Relaxed structures from a DFT study of the recoil ejection of Cl from the surface of Mo(110), with half a layer of O in threefold hollows (2×1), then modified (added Cl: 3.6 per nm²)

They can include metastable forms, forms that only their symmetry keeps from distorting, and reference structures, such as a clean host or a free molecule. Many lattices were held, and may come from another functional. Learned potentials proposed many of the starting structures, and made any amorphous part.

A slab (4 Cl, 64 Mo and 8 O atoms), relaxed in r2SCAN with the first 32 atoms held:
76
Lattice="10.8912 0 0 -3.6304 10.2683 0 0 0 22.7" pbc="T T F"
Mo 0.908 1.284 2
Mo 3.63 1.284 2
Mo 6.353 1.284 2
Mo 9.076 1.284 2
Mo 0 3.851 2
Mo 2.723 3.851 2
Mo 5.446 3.851 2
Mo 8.168 3.851 2
Mo -0.908 6.418 2
Mo 1.815 6.418 2
Mo 4.538 6.418 2
Mo 7.261 6.418 2
Mo -1.815 8.985 2
Mo 0.908 8.985 2
Mo 3.63 8.985 2
Mo 6.353 8.985 2
Mo 0 0 4.223
Mo 2.723 0 4.223
Mo 5.446 0 4.223
Mo 8.168 0 4.223
Mo -0.908 2.567 4.223
Mo 1.815 2.567 4.223
Mo 4.538 2.567 4.223
Mo 7.261 2.567 4.223
Mo -1.815 5.134 4.223
Mo 0.908 5.134 4.223
Mo 3.63 5.134 4.223
Mo 6.353 5.134 4.223
Mo -2.723 7.701 4.223
Mo 0 7.701 4.223
Mo 2.723 7.701 4.223
Mo 5.446 7.701 4.223
Mo 3.636 1.274 6.446
Mo 6.326 1.302 6.398
Mo 5.462 3.843 6.441
Mo 8.147 3.879 6.407
Mo -0.923 6.428 6.441
Mo 7.27 6.446 6.42
Mo -1.808 8.989 6.441
Mo 0.882 8.963 6.397
Mo 0.927 1.271 6.488
Mo 9.056 1.293 6.52
Mo 0.029 3.834 6.506
Mo 2.787 3.793 6.487
Mo 1.851 6.374 6.481
Mo 4.586 6.391 6.487
Mo 3.646 8.968 6.526
Mo 6.356 8.987 6.467
Mo 8.031 0.104 8.598
Mo 9.941 2.61 8.594
Mo 0.987 5.094 8.589
Mo 6.531 5.313 8.607
Mo 2.739 7.606 8.579
Mo 8.138 7.754 8.619
Mo 1.727 10.049 8.619
Mo -0.89 10.182 8.65
Mo 10.843 0.01 8.742
Mo 4.619 2.264 8.681
Mo 7.221 2.81 8.665
Mo 3.781 5.027 8.73
Mo -1.741 5.136 8.663
Mo 0.057 7.654 8.715
Mo 1.85 2.508 8.82
Mo 5.444 7.77 8.843
O 6.49 1.147 9.677
O 5.459 3.885 9.685
O -1.38 8.609 9.848
O 0.297 1.666 9.872
O 2.251 4.229 9.885
O -0.336 5.983 9.857
O 4.001 6.73 9.871
O 5.7 9.532 9.895
Cl 8.716 3.442 10.643
Cl 1.607 8.525 10.646
Cl 3.183 1.488 10.674
Cl 6.893 6.795 10.66
